First-principles data

Q: What does r2SCAN meta-GGA give for an In atom (bonded to 5 O at 2.08 to 2.19 Å) (the lower in coupling of 2 such) in amorphous In-Ga-Zn oxide (In:Ga:Zn = 10:1:1) (defect-free, quenched sample 4) (remark: such values missed their lab check, which had only other elements; a learned potential made the glass; the sign means little, as η is near 1)?
A: The quadrupole coupling constant C_Q of ¹¹⁵In is 191 MHz and the EFG asymmetry parameter η is 0.94.

Task: estimate the r2SCAN meta-GGA result for an In atom (bonded to 6 O at 2.02 to 2.37 Å) in amorphous InGaZnO4 (cooled at 270 K/ps) (defect-free, quenched sample 3) (remark: such values missed their lab check, which had only other elements; a learned potential made the glass).
Answer: quadrupole coupling constant C_Q of ¹¹⁵In -229 MHz and EFG asymmetry parameter η 0.31

Q: What does LAK on r²SCAN geometries give for an In atom (bonded to 4 O and 2 H; to 6 O without the defect; 1.84 Å from the defect) at an O vacancy holding two H (charge 0; as two H on metals; the missing O was bonded to 4 In; nearest metals In at 1.8 Å, In at 2.4 Å, In at 2.5 Å, In at 3.1 Å and In at 3.7 Å) in amorphous In2O3 (remark: such values missed their lab check, which had only other elements; a learned potential made the glass)?
A: The quadrupole coupling constant C_Q of ¹¹⁵In is -237 MHz.

Task: estimate the HSE06 on r²SCAN geometries result for an In atom (bonded to 5 O at 2.04 to 2.23 Å) in amorphous In-Ga-Zn oxide (In:Ga:Zn = 3:1:2) (defect-free, quenched sample 3) (remark: such values missed their lab check, which had only other elements; a learned potential made the glass).
Answer: quadrupole coupling constant C_Q of ¹¹⁵In 394 MHz

Task: estimate the LAK on r²SCAN geometries result for an In atom (bonded to 6 O; to 5 O without the defect; 2.89 Å from the defect) at interstitial H (charge -1; as a hydroxyl; nearest metals Ga at 2.5 Å, Ga at 2.6 Å, Ga at 2.6 Å, In at 2.9 Å and In at 2.9 Å) in amorphous In-Ga-Zn oxide (In:Ga:Zn = 2:3:1) (remark: such values missed their lab check, which had only other elements; a learned potential made the glass; it may ionize in a larger cell; metals trap two of the electrons, and in HSE06 such forms are almost never as stable as charge +1).
Answer: quadrupole coupling constant C_Q of ¹¹⁵In 121 MHz

Q: What does HSE06 on r²SCAN geometries give for an In atom (bonded to 5 O; to 6 O without the defect; 2.09 Å from the defect) at an O vacancy (charge +2; the missing O was bonded to 1 In, 1 Ga and 2 Zn; nearest metals Zn at 1.8 Å, In at 2.1 Å, Zn at 2.5 Å, Ga at 2.7 Å and Zn at 3.1 Å) in a-InGaZnO (In:Ga:Zn = 2:1:3) (remark: such values missed their lab check, which had only other elements; a learned potential made the glass; includes a lasting rearrangement of the glass)?
A: The quadrupole coupling constant C_Q of ¹¹⁵In is 90 MHz.

Task: estimate the LAK on r²SCAN geometries result for an In atom (bonded to 6 O; 3.89 Å from the defect) at an O vacancy (charge +2; the missing O was bonded to 1 In, 1 Ga and 2 Zn; nearest metals Zn at 1.9 Å, In at 2.4 Å, Zn at 2.8 Å, Ga at 2.8 Å and Ga at 3.6 Å) in a-InGaZnO (In:Ga:Zn = 2:1:1) (remark: such values missed their lab check, which had only other elements; a learned potential made the glass; includes a lasting rearrangement of the glass).
Answer: quadrupole coupling constant C_Q of ¹¹⁵In -190 MHz

Q: What does r2SCAN meta-GGA give for an In atom (bonded to 5 O; to 4 O without the defect; 3.97 Å from the defect) at an O vacancy (charge +2; the missing O was bonded to 2 In and 2 Ga; nearest metals Ga at 2.2 Å, In at 2.3 Å, In at 2.5 Å, Ga at 2.8 Å and Zn at 3.3 Å) in amorphous In-Ga-Zn oxide (In:Ga:Zn = 4:1:1) (remark: such values missed their lab check, which had only other elements; a learned potential made the glass; includes a lasting rearrangement of the glass)?
A: The quadrupole coupling constant C_Q of ¹¹⁵In is -370 MHz and the EFG asymmetry parameter η is 0.43.

Task: estimate the LAK on r²SCAN geometries result for an In atom (bonded to 6 O; 3.24 Å from the defect) at an O vacancy (charge +2; the missing O was bonded to 3 In; nearest metals In at 2.0 Å, In at 2.3 Å, In at 2.7 Å, In at 3.2 Å and In at 3.3 Å) in amorphous indium zinc oxide with an atomic In:Zn ratio of 5:1 (remark: such values missed their lab check, which had only other elements; a learned potential made the glass).
Answer: quadrupole coupling constant C_Q of ¹¹⁵In 304 MHz

Q: What does r2SCAN meta-GGA give for an In atom (bonded to 5 O; to 6 O without the defect; 2.46 Å from the defect) at interstitial H (charge +1; as a hydroxyl; nearest metals In at 2.5 Å, Ga at 2.6 Å, In at 2.7 Å, In at 2.7 Å and In at 2.8 Å) in amorphous In-Ga-Zn oxide (In:Ga:Zn = 3:1:1) (remark: such values missed their lab check, which had only other elements; a learned potential made the glass)?
A: The quadrupole coupling constant C_Q of ¹¹⁵In is 277 MHz and the EFG asymmetry parameter η is 0.50.

Q: What does r²SCAN with semicore states give for an In atom (bonded to 6 O at 2.09 to 2.44 Å) in a-InGaZnO (In:Ga:Zn = 5:1:6) (quenched structure 2, no defects) (remark: such values missed their lab check, which had only other elements; a learned potential made the glass; the sign means little, as η is near 1)?
A: The quadrupole coupling constant C_Q of ¹¹⁵In is 242 MHz.

Task: estimate the r2SCAN meta-GGA result for an In atom (bonded to 5 O; to 4 O without the defect; 3.01 Å from the defect) at interstitial H (charge +1; as a hydroxyl; nearest metals Ga at 2.4 Å, In at 2.6 Å, In at 2.7 Å, In at 3.0 Å and Ga at 3.3 Å) in a-InGaZnO (In:Ga:Zn = 2:2:1) (remark: such values missed their lab check, which had only other elements; a learned potential made the glass; includes a lasting rearrangement of the glass).
Answer: quadrupole coupling constant C_Q of ¹¹⁵In -218 MHz and EFG asymmetry parameter η 0.81

Q: What does LAK on r²SCAN geometries give for an In atom (bonded to 5 O at 2.07 to 2.21 Å) in a-InGaZnO (In:Ga:Zn = 1:1:4) (quenched structure 2, no defects) (remark: such values missed their lab check, which had only other elements; a learned potential made the glass)?
A: The quadrupole coupling constant C_Q of ¹¹⁵In is -220 MHz.

Task: estimate the r2SCAN meta-GGA result for an In atom (bonded to 5 O; 3.45 Å from the defect) (the lower in coupling of 2 such) at an O vacancy holding one H (charge -1; as H on metal; the missing O was bonded to 2 In and 1 Ga; nearest metals In at 2.0 Å, In at 2.0 Å, In at 3.4 Å, In at 3.4 Å and In at 3.5 Å) in amorphous In-Ga oxide (In:Ga = 3:1) (remark: such values missed their lab check, which had only other elements; a learned potential made the glass; metals trap two of the electrons, and in HSE06 such forms are almost never as stable as charge +1; the sign means little, as η is near 1).
Answer: quadrupole coupling constant C_Q of ¹¹⁵In -190 MHz and EFG asymmetry parameter η 0.98

Q: What does HSE06 on r²SCAN geometries give for an In atom (bonded to 6 O; to 5 O without the defect; 2.78 Å from the defect) at an O vacancy holding two H (charge +2; as one H on metal and a hydroxyl; the missing O was bonded to 4 In; nearest metals In at 2.0 Å, In at 2.1 Å, In at 2.4 Å, In at 2.6 Å and In at 3.5 Å) in amorphous indium zinc oxide with an atomic In:Zn ratio of 1:1 (remark: such values missed their lab check, which had only other elements; a learned potential made the glass)?
A: The quadrupole coupling constant C_Q of ¹¹⁵In is 304 MHz.

Q: What does HSE06 on r²SCAN geometries give for an In atom (bonded to 5 O and 1 H; to 6 O without the defect; 2.24 Å from the defect) at an O vacancy holding two H (charge +2; as one H on metal and a hydroxyl; the missing O was bonded to 3 In and 1 Ga; nearest metals Ga at 1.8 Å, In at 2.3 Å, In at 2.3 Å, In at 2.3 Å and In at 3.5 Å) in a-InGaZnO (In:Ga:Zn = 5:1:3) (remark: such values missed their lab check, which had only other elements; a learned potential made the glass; the sign means little, as η is near 1)?
A: The quadrupole coupling constant C_Q of ¹¹⁵In is -225 MHz.

Q: What does HSE06 on r²SCAN geometries give for an In atom (bonded to 6 O; 3.95 Å from the defect) at interstitial H (charge +1; as a hydroxyl; nearest metals Ga at 2.3 Å, Zn at 2.4 Å, Ga at 2.5 Å, Zn at 2.7 Å and Ga at 2.9 Å) in a-InGaZnO (In:Ga:Zn = 1:2:1) (remark: such values missed their lab check, which had only other elements; a learned potential made the glass)?
A: The quadrupole coupling constant C_Q of ¹¹⁵In is 105 MHz.

Task: estimate the LAK on r²SCAN geometries result for an In atom (bonded to 5 O; 2.93 Å from the defect) at interstitial H (charge -1; as a hydroxyl; nearest metals In at 2.6 Å, In at 2.7 Å, In at 2.9 Å, In at 2.9 Å and Ga at 3.2 Å) in a-InGaZnO (In:Ga:Zn = 3:2:1) (remark: such values missed their lab check, which had only other elements; a learned potential made the glass; it may ionize in a larger cell; metals trap two of the electrons, and in HSE06 such forms are almost never as stable as charge +1; the sign means little, as η is near 1).
Answer: quadrupole coupling constant C_Q of ¹¹⁵In -190 MHz

Task: estimate the r2SCAN meta-GGA result for an In atom (bonded to 6 O; to 5 O without the defect; 3.74 Å from the defect) at an O vacancy holding one H (charge +1; as H on metal; the missing O was bonded to 3 Ga and 1 Zn; nearest metals Ga at 1.8 Å, Ga at 2.2 Å, Ga at 2.3 Å, Zn at 2.3 Å and Ga at 2.9 Å) in a-InGaZnO (In:Ga:Zn = 1:3:2) (remark: such values missed their lab check, which had only other elements; a learned potential made the glass).
Answer: quadrupole coupling constant C_Q of ¹¹⁵In 243 MHz and EFG asymmetry parameter η 0.46

Q: What does HSE06 on r²SCAN geometries give for an In atom (bonded to 5 O; to 6 O without the defect; 3.62 Å from the defect) at an O vacancy (charge 0; the missing O was bonded to 1 In and 2 Ga; nearest metals Ga at 2.0 Å, In at 2.1 Å, Ga at 2.3 Å, In at 2.4 Å and In at 3.2 Å) in amorphous In-Ga oxide (In:Ga = 2:1) (remark: such values missed their lab check, which had only other elements; a learned potential made the glass)?
A: The quadrupole coupling constant C_Q of ¹¹⁵In is 321 MHz.